DFT results

- CsTmP4O12·6H2O (C2/c, No. 15): r²SCAN shifted to the HSE06 gap (remark: 4f levels left out) E_onset (direct absorption, α = 1/μm) 8.11 eV, calculated blueshift of the absorption onset from the bandgap 0.66 eV, E_onset (direct absorption, α = 10/μm) 9.12 eV, α_dir(589 nm) 0.00 per μm, ideal PCE at 0.5 μm absorber thickness (direct transitions only) 0.0 %